We ran r²SCAN on orthorhombic potassium metaniobate and found that its ΣI_IR is 9306 km/mol and its maximum polar-mode LO frequency ω$_{LO}$ is 826 cm^-1.